Simulation summary

| crystal | symmetry | case | functional | result |
|---|---|---|---|---|
| cotunnite-type CaH2 | - | (010) surface plane, d_slab = 5.4 Å | GLLB-SC | theoretical band gap 6.70 eV |
| Sn2GeSSe5 | P1 | - | PBE+D3(BJ) | lattice constant a 3.739 Å; lattice constant b 5.953 Å; lattice constant c 9.876 Å |